DFT results

formula, space group, system, functional, remark, result
MgCd3Zn2S6, P3m1, -, PET-OMAD-S+D3(BJ) (machine-learned potential), -, shear modulus (VRH average) 18.66 GPa; Hill Young's modulus EH 51.27 GPa; elastic stiffness c11 90.49 GPa; elastic stiffness c12 54.79 GPa; elastic stiffness c13 51.08 GPa; elastic stiffness c33 116.7 GPa
RbK2Cu3P2, R-3m, +2.25% [11-20] uniaxial strain, TASK, -, calculated bandgap energy 1.94 eV
GaBN2, Pmma, -, rev-vdW-DF2, without LO-TO splitting, highest optical phonon frequency at Γ 1274 cm^-1
InGa3Al2N6, R3, -, DFT (PBEsol), -, transverse sound velocity vt of the polycrystalline aggregate 4.250 km/s; Debye temperature from elastic constants 621.0 K
Zn4NiCuGa2, P4/mmm, -, HSE06 hybrid DFT, doubtful: it includes the strain energy of another functional's geometry, heat of formation -0.03 eV/atom
Fr2PtH4, I4/mmm, -, r2SCAN+rVV10, -, average electron effective mass 0.47 m_e
VS2H, R3m, at the lattice parameters of NbS2H, r2SCAN+D3(BJ), -, mean NN distance 2.183 Å; average nearest-neighbor distance at the 3-coordinate V site 1.919 Å
MnCuCoAl, F-43m, -, DFT (PBEsol), without LO-TO splitting, highest optical phonon frequency at Γ 319 cm^-1
NbPt6Sn, P4/mmm, -, HSE06 hybrid DFT, -, density of states within about 0.2 eV of the Fermi energy 0.454 states/eV per atom
Rb2LiNiF6, Fm-3m, ferromagnetic order, DFT (PBEsol), doubtful, density of states within about 0.4 eV of the Fermi energy 0.284 states/eV per atom; spin polarisation in the vicinity of the Fermi level 85.08 %
CaHfN2O8, P-3, -, r2SCAN meta-GGA, doubtful, direction-averaged hole mass mh (harmonic mean) 1.770 m_e
C5H7N3O3, P21/c, at 6 GPa, rVV10, -, lowest zone-centre optic mode frequency (negative when imaginary) 50.77 cm^-1